{"formula": "Ag3Pb2Ge3P6", "sg": "I-43m", "case": "(110) surface", "xc": "r2SCAN", "remark": "may be polar", "surface energy [J/m2]": 0.77}
{"formula": "TaMo7Ge4Si12", "sg": "P4/mmm", "case": "(111) surface", "xc": "r2SCAN", "surface energy [J/m2]": 2.17}
{"formula": "CsAgHfTe₂S", "sg": "No. 11", "case": "(211̄) face", "xc": "r2SCAN+rVV10", "surface energy [J/m2]": 0.41}
{"formula": "TiTcGe", "sg": "No. 189", "case": "(303̄2) face", "xc": "r2SCAN", "surface energy [J/m2]": 2.27}